Simulation summary

In2Ga2Sb3As (P3m1), -3% biaxial strain in the (0001) plane; LDA; calculated band gap E_g 0.00 eV
InGa6As7 (I-4m2); GW (G0W0 from r2SCAN); calculated band gap E_g 1.25 eV
Ga2AlB3N2P4 (Cm), -0.75% biaxial strain in the (001) plane; r²SCAN; calculated band gap E_g 0.43 eV
AgCu8 (I4/mmm); LDA; calculated band gap E_g 0.00 eV